Calculated properties

Within B3LYP-D4/C-PCM with no outer waters, aqueous [Ni(C2H5O7P2)(H2O)4]⁻ (octahedral, triplet, ligand bound by 2 phosphoryl O, protonated at alcohol O and phosphoryl O; ligand, in any protonation state: 1-hydroxyethane-1,1-diphosphonate) is found to have a shortest bond length from Ni to the ligand's phosphoryl O of 2.038 Å, a longest bond length from Ni to the ligand's phosphoryl O of 2.071 Å, a shortest bond length from Ni to water of 2.097 Å and a longest bond length from Ni to water of 2.119 Å.